First-principles data

GaAlTe3 (C2/m, monoclinic); r2SCAN meta-GGA; V/N: 29.1 Å3/atom